{"formula": "the reaction N2H4* → NH2NH* + H* on Rh(211) precovered with 1.7 (MeCp) per nm²", "case": "1.78 nm² cell", "xc": "optB88-vdW//rev-vdW-DF2", "remark": "the same calculation in rev-vdW-DF2 missed its lab check on clean surfaces' barriers; the layer has a lower arrangement that the search missed", "activation energy from the adsorbed reactant [eV]": 0.71, "activation barrier for the back reaction starting from separately adsorbed products [eV]": 1.16}
{"formula": "CH3OH* → CH2OH* + H* on Ir(211) precovered with 12.8 F/nm²", "case": "in-plane cell area 1.09 nm²", "xc": "rev-vdW-DF2", "remark": "this method missed its lab check on clean surfaces' barriers", "activation energy from the adsorbed reactant [eV]": 0.63, "activation barrier for the back reaction starting from separately adsorbed products [eV]": 0.43, "ΔE_a,app (covered − clean), with gas-phase reference states [eV]": -0.58}
{"formula": "the reaction CH3C(CH2)N* → CH2C(CH2)N* + H* on Ni/Si-terminated NiSi(010) (axes b < a < c)", "xc": "rev-vdW-DF2", "remark": "this method missed its lab check", "activation energy from the adsorbed reactant [eV]": 0.67}
{"formula": "the reaction SiH2Cl2* → SiH2Cl* + Cl* on Si-terminated TaSi2(10-12) precovered with 7.9 CH3O per nm²", "case": "1.53 nm² cell", "xc": "rev-vdW-DF2", "remark": "this method missed its lab check on clean surfaces' barriers; the surface itself rearranges; the layer rearranges into a lower form than its reference; an adsorbed state may be short-lived; it may split as it lands; the layer has a lower arrangement that the search missed; the saddle has no imaginary mode on a rigid slab; counts from the reactant's rearranged layer; the top may be too high, as its layer is in a higher form than the reactant's; the search may have missed a lower arrangement of the layer; may include a further rebuilding of the surface; a lower path, on which other bonds change too, may exist; the barrier may be too low, as DFT didn't follow the whole path", "activation energy from the adsorbed reactant [eV]": 0.96}
{"formula": "reaction Si2Cl6* → 2 SiCl3* on Si-terminated tetragonal MoSi2(112) precovered with 4.8 Br per nm²", "case": "in-plane cell area 1.24 nm²", "xc": "r2SCAN+rVV10//rev-vdW-DF2", "remark": "the same calculation in rev-vdW-DF2 missed its lab check on clean surfaces' barriers; the surface itself rearranges; the layer rearranges into a higher form than its reference, and a lower one may exist; the barrier may be too low, as DFT didn't follow the whole path; DFT didn't follow the whole path", "activation energy from the adsorbed reactant [eV]": 2.54, "transition-state energy referenced to the vapor-phase reactant [eV]": 2.12}
{"formula": "reaction NH3* → NH2* + H* on Ru(10-15) precovered with 2.2 TMM per nm²", "case": "1.35 nm² cell, tmm: trimethylenemethane", "xc": "r2SCAN+rVV10//rev-vdW-DF2", "remark": "the same calculation in rev-vdW-DF2 missed its lab check on clean surfaces' barriers; the layer rearranges into a lower form than its reference; the layer has a lower arrangement that the search missed; counts from the reactant's rearranged layer; the top may be too high, as its layer is in a higher form than the reactant's; the search may have missed a lower arrangement of the layer", "activation energy from the adsorbed reactant [eV]": 0.96}
{"formula": "MoBr4* → MoBr3* + Br* on Mo(110) precovered with 10.7 O/nm²", "case": "in-plane cell area 1.12 nm²", "xc": "r2SCAN+rVV10//rev-vdW-DF2", "remark": "the same calculation in rev-vdW-DF2 missed its lab check on clean surfaces' barriers; a bond is so stretched that an adsorbate may be little more than its pieces; the layer rearranges into a higher form than its reference, and a lower one may exist; it may split as it lands; the layer has a lower arrangement that the search missed", "activation energy from the adsorbed reactant [eV]": 0.10}
{"formula": "cleavage of SiH2I2* into SiHI2* + H* on a δ-Ni2Si(100) slab (cell axes b < a < c) terminated by Ni and pre-covered by 13.4 Si per nm²", "case": "in-plane cell area 1.05 nm²", "xc": "optB88-vdW//rev-vdW-DF2", "remark": "the same calculation in rev-vdW-DF2 missed its lab check on clean surfaces' barriers; the surface itself rearranges", "activation energy from the adsorbed reactant [eV]": 0.53, "activation barrier for the back reaction starting from separately adsorbed products [eV]": 1.85, "transition-state energy referenced to the vapor-phase reactant [eV]": -0.21}
{"formula": "fragmentation Ta(CH3)3(NH3)Cl2(a) → Ta(CH3)3Cl2(a) + NH3(a) on (10-11)-oriented ε-TaN with nitrogen termination", "xc": "optB88-vdW//rev-vdW-DF2", "remark": "the same calculation in rev-vdW-DF2 missed its lab check", "activation energy from the adsorbed reactant [eV]": 0.55}
{"formula": "SiI3OC(CH3)(CHC(CH3)(O))* → acac* + SiI3* on Co/Si-terminated CoSi2(110)", "case": "acac: acetylacetonate", "xc": "optB88-vdW//rev-vdW-DF2", "remark": "the same calculation in rev-vdW-DF2 missed its lab check; a lower, chelated state may have been missed; a lower path, on which other bonds change too, may exist", "activation energy from the adsorbed reactant [eV]": 0.53}
{"formula": "the reaction CH2CCHC* → CHCCHC* + H* on Al/Ru-terminated RuAl(110)", "xc": "RPBE//rev-vdW-DF2", "activation energy from the adsorbed reactant [eV]": 0.52}
{"formula": "reaction Hf(CH3O)(MeCp)2* → Hf(MeCp)2* + CH3O* on Hf/N-terminated HfN(100)", "xc": "RPBE//rev-vdW-DF2", "activation energy from the adsorbed reactant [eV]": 0.80}
{"formula": "SiHI2(ads) → SiI2(ads) + H(ads) on Mo3Si(110) (Si termination, N precoverage 14.8 nm⁻²)", "case": "in-plane cell area 1.35 nm²", "xc": "rev-vdW-DF2", "remark": "this method missed its lab check on clean surfaces' barriers; the surface itself rearranges; the layer rearranges into a lower form than its reference; the layer has a lower arrangement that the search missed; counts from the reactant's rearranged layer; the top may be too high, as its layer is in a higher form than the reactant's; may include a further rebuilding of the surface", "activation energy from the adsorbed reactant [eV]": 0.53}
{"formula": "the reaction Ti(N(CH3)2)3(Cp)* → Ti(N(CH3)2)2(Cp)* + N(CH3)2* on Si-terminated C54-TiSi2(111) precovered with 17.6 Ti per nm²", "case": "1.82 nm² cell", "xc": "RPBE//rev-vdW-DF2", "remark": "the program warned about an electronic state; an adsorbed state may be short-lived; the surface itself rearranges", "activation energy from the adsorbed reactant [eV]": 0.71}
{"formula": "reaction Al(hfac)I2* → Al(hfac)I* + I* on Al/Cu-terminated η2-CuAl(001) (axes b < c < a)", "case": "hfac: hexafluoroacetylacetonate", "xc": "optB88-vdW//rev-vdW-DF2", "remark": "the same calculation in rev-vdW-DF2 missed its lab check", "activation energy from the adsorbed reactant [eV]": 0.02, "transition-state energy referenced to the vapor-phase reactant [eV]": -3.21}
{"formula": "the reaction Al(CH3)2Cl* → Al(CH3)2* + Cl* on Al/Rh-terminated RhAl(110) precovered with 3.0 PF3 per nm²", "case": "1.01 nm² cell", "xc": "r2SCAN+rVV10//rev-vdW-DF2", "remark": "the same calculation in rev-vdW-DF2 missed its lab check on clean surfaces' barriers; the saddle has no imaginary mode on a rigid slab", "activation energy from the adsorbed reactant [eV]": 0.28, "transition-state energy referenced to the vapor-phase reactant [eV]": -1.44, "ΔE_a,app (covered − clean), with gas-phase reference states [eV]": 0.39}
{"formula": "the reaction SiH3* → SiH2* + H* on Pt(111)", "xc": "rev-vdW-DF2", "remark": "this method missed its lab check; the saddle is mainly another motion than the bond's breaking", "activation energy from the adsorbed reactant [eV]": 0.01}
{"formula": "dissociation of HCN* into CH* and N* on the Si-terminated (112) surface of tetragonal WSi2 precovered with 14.5 Si/nm²", "case": "in-plane cell area 1.24 nm²", "xc": "optB88-vdW//rev-vdW-DF2", "remark": "the same calculation in rev-vdW-DF2 missed its lab check on clean surfaces' barriers; an adsorbed state may be short-lived; the surface itself rearranges; the search may have missed a lower arrangement of the layer", "activation energy from the adsorbed reactant [eV]": 0.11}
{"formula": "reaction Zr(C2H5)CpCl2* → ZrCpCl2* + C2H5* on Al-terminated D023-ZrAl3(110)", "xc": "r2SCAN+rVV10//rev-vdW-DF2", "remark": "the same calculation in rev-vdW-DF2 missed its lab check; a bond is so stretched that an adsorbate may be little more than its pieces", "activation energy from the adsorbed reactant [eV]": 0.04}
{"formula": "bond scission in SiH2I* yielding SiHI* + H* on Si-terminated HfSi(210) (axes chosen so that b < c < a)", "xc": "rev-vdW-DF2", "remark": "this method missed its lab check; the barrier may be far too high, as the path may not begin at the reactant's lowest pose", "activation energy from the adsorbed reactant [eV]": 0.45}
{"formula": "cleavage of fluorine from surface-bound Al(C2H5)2F, with Al(C2H5)2 and F both staying adsorbed, on Ni2Al3(10-11) terminated by aluminum", "xc": "rev-vdW-DF2", "remark": "this method missed its lab check", "activation energy from the adsorbed reactant [eV]": 0.55, "transition-state energy referenced to the vapor-phase reactant [eV]": -1.34}
{"formula": "cleavage of iodine from surface-bound SiI3OCH3, with SiI2OCH3 and I both staying adsorbed, on NbSi2(10-12) terminated by silicon", "xc": "RPBE//rev-vdW-DF2", "remark": "further bonds break past the saddle; the reactant is unbound in this method, so this means little", "activation energy from the adsorbed reactant [eV]": 0.21}